Crystal	Symmetry	Case	Functional	Remark	Work function [eV]
full-Heusler TiNi2Sn	-	(1 1 0) surface plane, 8.5 Å thick film	r2SCAN meta-GGA	-	4.4
ZrTiPdIn	P4mm	(1 1 0) surface plane, 8.5 Å thick film	DFT (PBEsol)	-	4.0
LaGa3	C2/m	(0 0 1) surface plane, 20.8 Å thick film	HSEsol	-	4.0
CaAu4Cd2	I4/mmm	(100) surface, 7.1 Å film	HSE06 hybrid DFT	doubtful	4.2
CaPdZn2Ge	Imm2	(1 0 0) surface plane, 8.3 Å thick film	TASK	-	3.1
CoGe2	I4/mcm	(1 0 1) surface plane, 5.6 Å thick film	r2SCAN meta-GGA	-	4.7
Ti3GaC	C2/m	(1 1 0) surface plane, 5.9 Å thick film	HSE06 hybrid DFT	-	3.1
Mg2LaPt2	I4/mmm	(1 0 0) surface plane, 4.1 Å thick film	HSE06 hybrid DFT	-	3.4
PtAuAgZn	P4mm	(110) surface, 4.1 Å film	HSE06 hybrid DFT	-	4.7
Pt3Pd2Zn4	P-3m1	(11-20) surface plane, 6.4 Å thick film	r2SCAN meta-GGA	-	5.0
Ca3Al2Si2	Immm	(1 0 0) surface plane, 10.2 Å thick film	optPBE-vdW	-	4.0
CoAuIn	P3m1	(11-20) surface plane, 6.7 Å thick film	HSE06 hybrid DFT	-	4.4
TiCoSi4	R-3m	(11-20) surface plane, 7.2 Å thick film	DFT-LDA	-	4.7
CaNi4Sb2	P42/mnm	(1 0 0) surface plane, 11.3 Å thick film	DFT (PBEsol)	-	3.8
VRu3	-	(111) film, about 9 Å thick	HSE06 hybrid DFT	-	4.7
AgCu2Al	P4mm	(1 1 0) surface plane, 4.3 Å thick film	HSE06 hybrid DFT	-	4.5
NbSn2S6	-	Sb substituting for Sn in a sheet, 1-in-8 replacement	DFT (PBEsol)	-	6.1
LaPt	-	(110) film, around 13 angstroms thick, outermost lanthanum swapped out for scandium	r2SCAN meta-GGA	-	3.9
SrMgAg	-	(100) film, approximately 8 Å thick, indexed in the ordered unit cell, with Cu on the outermost Ag sites	MGGAC	-	3.3
W5As4	I4/m	(110) surface, 20.3 Å film	r2SCAN meta-GGA	-	4.1
Ni2GaP	P21/c	(0 1 0) surface plane, 8.4 Å thick film	BEEF-vdW	-	5.0
MgZrRuRh	F-43m	(110) surface, 8.9 Å film	r2SCAN meta-GGA	-	4.2
Rh2In5	C2/m	(001) surface, 14.3 Å film	DFT (PBEsol)	-	4.0
Ti4C2O	C2/m	(001) surface, 9.2 Å film	r²SCAN+D3(BJ)	-	4.5